rhombohedral Mg$_{2}$PBr (R3m) was studied in HSE06@PBE, where its calculated band gap equals 1.2 eV.